| formula | space group | system | theory | remark | result |
|---|---|---|---|---|---|
| Co2 Ni8 Zn1 | No. 12 | - | PET-OMat-S (machine-learned potential) | - | shear modulus (Hill average) 87.30 GPa; Young's modulus (Hill average) 226.4 GPa; Poisson's ratio (Hill average) 0.297; longitudinal speed of sound in a polycrystal 5.808 km/s; transverse speed of sound in a polycrystal 3.121 km/s; elastic Debye temperature 466.6 K |
| Mo2 S1 Se2 Te1 | No. 8 | - | r2SCAN+D3(BJ) | - | lattice constant a 27.21 Å; lattice constant b 3.324 Å; lattice constant c 5.742 Å |
| Ca1 Mg1 O8 Sc4 | No. 160 | neutral oxygen vacancy (V_O) (next to 4 Sc), 28-atom supercell, referenced to the pure elements | MACE-MPA-0 (machine-learned potential) | - | formation energy 7.16 eV |
| Au2 B6 Ni10 Sr1 | No. 1 | dopants on mutually distant sites | PET-OMAD-S (machine-learned potential) | - | interaction energy of the pair (negative for attraction) 0.084 eV |
| Cd1 Hg1 Te2 (110) surface | No. 122 | 13.8 Å thin film | HSE | - | mean distance to the nearest neighbour 2.794 Å; distance between the film's outermost nuclei 12.05 Å; shortest distance between two atoms 2.771 Å |
| Mn5Rh | P-62m | (10-10) surface, 7.5 Å film | GGA-PBEsol | doubtful | surface energy 3.01 J/m² |
| Bi2 F12 Zn1 | No. 2 | two-dimensional crystal, 1L | BEEF-vdW | - | calculated smallest direct gap 2.655 eV |
| Au1 Ni1 Pd1 Ti1 | - | (100) thin film, approximately 8 Å thick | HSE | - | work function 4.36 eV |
| Pt2 Ta5 Ti1 | No. 115 | - | AM05 | - | density of states within about 0.4 eV of the Fermi level 0.808 states/eV per atom |
| SrAg2GeSi | I4mm | (100) surface, 6.6 Å film | r²SCAN | - | work function 3.82 eV |
| Si7 Sn1 | No. 25 | aluminum substitutional on silicon (Al_Si) (site 4 of 7), 1-in-28 replacement | BLYP | doubtful: it includes the strain energy of another functional's geometry | substitution energy -0.19 eV |
| Sc3Au2Cu | P-3m1 | - | HSE12s | - | density of states within about 0.4 eV of the Fermi level 0.511 states/eV per atom |